{"formula": "tetragonal ordered Cs0.25K0.25Rb0.5CaAs", "sg": "I4mm, tetragonal", "xc": "AM05", "remark": "doubtful: it includes the strain energy of another functional's geometry", "formation energy referenced to the P4mm phases of CsRbCa2As2 and KRbCa2As2 [meV per atom]": 1.037}